DFT results

At the DFT (PBEsol) level, Y₂Sr₂O₅ [C2/m, #12] (remark: doubtful) shows a hole conductivity effective mass (directional harmonic mean) of 1.288 m₀.

According to r2SCAN meta-GGA, cubic SnCa₂(111) [Fm-3m, #225] (8.6-Å-thick slab) has a nearest-neighbor distance averaged over all atoms of 3.246 Å, an extent of the slab's atomic coordinates along the surface normal of 6.367 Å and a minimum interatomic distance of 3.226 Å.

At the DFT (PBEsol) level, BiAu₄Pd₅ [P4/mmm, #123] shows a V/N of 17 A^3/atom.

At the r2SCAN meta-GGA level, Ir substituting for Ti in TiO2-II [Pbcn] (1 in 8) shows a total spin moment per cell of 1 μB and a largest local spin magnetic moment μ_spin of 0.629 μB.

According to r2SCAN meta-GGA, Mg2Ta4Se3S5 [Pm] has a V/N of 19 A^3/atom.

According to GAM, Ni₈Co₃Fe(10-10) [P-31m, #162] (7.4-Å-thick slab) has an electron work function of 4.2 eV.

According to DD-r2SCANH, a Sb_P center (site 1 of 6) in Ga₇P₆As [Cm, #8] (substituted fraction x = 1/12) has a calculated widest gap in the density of states around EF of 2.033 eV and a calculated occupied-unoccupied gap of 2.033 eV.

At the DFT (PBEsol) level, NiY₅Se₄(001) [I4/m, #87] (11.4-Å-thick slab) (remark: doubtful: the average over energy may be far from the value at the Fermi level itself, and can even change the other way) shows an electronic DOS in a window of about ±0.2 eV centered on the Fermi energy of 0.654 states/eV per atom.

At the HSE06 hybrid DFT level, the (100) surface of CaGa4 [I4/mmm] (6.5 Å film) shows an electron work function of 4.1 eV.

At the DFT (PBEsol) level, CdPb₃Te₄ [R-3m, #166] shows a V/N of 32 A^3/atom.

At the MACE-MPA-0 (machine-learned potential) level, As substituting for Si (site 3 of 3) in La2MnIr3Si4 [C222] (1 in 12) shows an energy of substitution of 0.0 eV.

At the HSE03 level, HfZnN₂ [R-3m, #166] shows a calculated bandgap of 2.0 eV.

At the r2SCAN meta-GGA level, a neutral Ta vacancy in TiTaSn4 [I4/mcm] (24-atom cell) shows a mean radial displacement of the defect's first coordination shell (positive outward) of -0.048 Å and a maximum host-atom displacement of 0.128 Å.

According to AM05, a Va_Ga× center (site 3 of 3) in Al₂Ga₃N₄P [Cm, #8] (30-atom cell, chemical potentials of the pure elements) (remark: doubtful: it includes the strain energy of another functional's geometry) has a formation energy of 2.4 eV.

According to DFT (PBEsol), LiRbH₂Br₄ [I222, #23] has a K0 of 12 GPa.

According to DFT (PBEsol), InZnAu₄Sr(100) [I-4m2, #119] (7.1-Å-thick slab) has a specific surface energy of 0.9 J m-2.

At the r2SCAN meta-GGA level, a Li_Pt center (next to 11 Pt and 1 Ti) in Pt₈Ti [I4/mmm, #139] (x_Li = 12.5%) shows an electronic DOS in a window of about ±0.4 eV centered on the Fermi energy of 0.625 states/eV per atom.

According to SevenNet-0 (machine-learned potential), a Bi_Ti center (6-fold site) in CoTi₂ [Fd-3m, #227] (substituted fraction x = 1/16) has an energy of substitution of 0.9 eV.

At the r2SCAN+SOC level, an As_Sn center in D019 SnTi₃ [P6₃/mmc, #194] (substituted fraction x = 1/6) shows an energy of substitution of -0.5 eV.

At the HSE06 hybrid DFT level, GaAu₂BaSi(100) [P4/nmm, #129] (9.1-Å-thick slab) shows a calculated bandgap of 0.0 eV.

According to PET-OMAD-S (machine-learned potential), Ag₃CuPd₆Sb₂ [Cm, #8] has a formation energy from the elements of -0.2 eV atom⁻¹.

According to DFT-LDA, a 2D slab of V₃WSe₈ [Cm, #8] (2L) has a magnetization M of 0.1 Bohr magnetons per atom.

According to vdW-DF3-opt1, MnCr₂(10-11) [P-3m1, #164] (9.9-Å-thick slab) has an electron work function of 4.2 eV.

At the r2SCAN meta-GGA level, a B_Ge center in thortveitite-type Sc₂Ge₂O₇ [C2/m, #12] (substituted fraction x = 1/6) shows an energy of substitution of 1.0 eV.

According to HSE06 hybrid DFT, a Se_O center (next to 1 Ti and 3 Zn) in ordered inverse spinel TiZn₂O₄ (substituted fraction x = 1/16) has an energy of substitution of 3.7 eV.

According to rVV10, CoPdSb₄ [P2₁/c, #14] has a formation energy from the elements of -0.1 eV atom⁻¹.

At the r2SCAN meta-GGA level, a Cr_Sn center in stannite-type SnHgCu₂Te₄ (substituted fraction x = 1/4) (remark: doubtful: the moment doesn't fit the electron count, so bands are partly filled on this k-mesh) shows a total spin moment per cell of 2.202 μB and a largest local spin magnetic moment μ_spin of 3.367 μB.

At the DFT-LDA level, CuAu(101) [I4₁/amd, #141] (10.3-Å-thick slab) shows an electron work function of 5.1 eV.

At the DFT (PBEsol) level, the (001) surface of Na2Cu2ZrS4 [C2/m] (19.5 Å film) shows an electron work function of 2.6 eV.

At the r2SCAN meta-GGA level, ZnScY₂ [P4mm, #99] shows an electronic DOS in a window of about ±0.4 eV centered on the Fermi energy of 1.172 states/eV per atom.

According to r2SCAN meta-GGA, InAl₃GaBP₆ [Cm, #8] has a formation energy from the elements of -0.4 eV atom⁻¹.

At the N12 level, GaFeZr₄ [P4/mcc, #124] shows an electronic DOS in a window of about ±0.4 eV centered on the Fermi energy of 1.226 states/eV per atom.